DFT results

DFT (r2SCAN) gives Si(001) + 1 N + 3 H (structure 791485) an E − E_start of -2.90 eV.
PBEsol gives TiN: the TiN(001) surface with 1 O and 2 H added, and 1 Ti removed, structure 9f746d an E − E_start of 0.12 eV.
PBEsol gives SiC: 4H-SiC with 1 N added, and 1 C and 1 Si removed, in charge state −1, structure 581ffb an E − E_start of 1.76 eV.
PBEsol predicts that Ru: the Ru(0001) surface with 4 N added, structure 92b46c has an E − E_start of -0.76 eV.
PBEsol predicts that BN: monolayer hexagonal BN with 2 C and 2 O added, structure 01e4f2 has an E − E_start of -0.82 eV.
PBEsol predicts that HfO2: monoclinic HfO2 with 2 Ti and 2 H added, and 2 Hf removed, structure 15a64a has an E − E_start of -0.68 eV.
PBEsol predicts that InP: the InP(110) surface with 2 O and 2 H added, and 3 In removed, structure f1fc75 has an E − E_start of -0.10 eV.
PBEsol predicts that SiO2: α-quartz with 2 H added, in charge state +2, structure be6b8f has an E − E_start of -0.29 eV.
PBEsol gives GaN: GaN with 2 N added, in charge state +1, structure b17563 an E − E_start of 0.10 eV.
PBEsol gives GaAs: GaAs with 1 Te added and 3 As removed, in charge state −1, structure 4289bb an E − E_start of -0.34 eV.
PBEsol predicts that MoS2: monolayer MoS2 with 1 C added and 2 S removed, structure de7930 has an E − E_start of 1.63 eV.
PBEsol gives AlN: AlN with 1 B, 1 Sc and 1 H added, and 2 Al removed, in charge state −1, structure 6fec5e an E − E_start of -1.94 eV.
PBEsol gives Al2O3: α-Al2O3 with 1 Cl and 1 N added, and 3 O removed, structure 756355 an E − E_start of -0.09 eV.